Formula  Symmetry  System  experimental value  Functional  Result
Lu(SeO3)F  #11  -  -  DFT-r2SCAN  static dielectric constant 8
Li3Pb  #225  -  -  anisotropic Eliashberg theory in PBEsol  superconducting temperature by anisotropic Eliashberg theory 0.5 K
Rb5TaCu2P4  P-1  temperature: 300  -  Boltzmann equation in r²SCAN  mean lattice thermal conductivity at 300 K by the Boltzmann equation in r2SCAN 0.56 W/(m K); lattice thermal conductivity in its worst direction at 300 K by the Boltzmann equation in r2SCAN 0.43 W/(m K); ratio of the best direction's lattice thermal conductivity to the worst's at 300 K by the Boltzmann equation in r2SCAN 1.74; mean width of the phonons, as a share of their frequency, in r2SCAN at 300 K 3.9 %; share of the lattice thermal conductivity that is tunnelling between modes in r2SCAN at 300 K 27 %
Pr2O2Se (praseodymium oxyselenide)  #164  temperature: 300  -  DFT-r2SCAN  lattice thermal conductivity in its best direction at 300 K by the Boltzmann equation in r2SCAN 14.80 W/(m K); mean lattice thermal conductivity with one isotope of each element at 300 K by the Boltzmann equation in r2SCAN 13.53 W/(m K); share of the heat-carrying phonons' scattering that is by four-phonon collisions at 300 K by the Boltzmann equation in r2SCAN 6 %; free path beyond which half of the heat is carried at 300 K by the Boltzmann equation in r2SCAN 48.3 nm
NaGaO2 (sodium metagallate)  #33  -  -  HSE06, on the structure from r²SCAN, of the electrons alone, at long wavelengths  refractive index in HSE06 1.662; birefringence in HSE06 0.017
NaH (sodium hydride)  #194  -  NaH (Fm-3m): cohesive energy 91.7 kcal/mol (atomization energy per formula unit); NaH (rock salt, Fm-3m): density 1.38 g/cm³ (direct determination)  r²SCAN+rVV10  density 1.23 g/cm³; cohesive energy 1.99 eV/atom
NdOBr (neodymium oxide bromide)  #129  -  -  r²SCAN, of the electrons alone, at long wavelengths  birefringence 0.090; refractive index 2.072
Sc2MgH2  I4/mmm  -  -  phonons alone in r²SCAN, at 300 K  mean free path of electrons at 300 K in r2SCAN 9.3 nm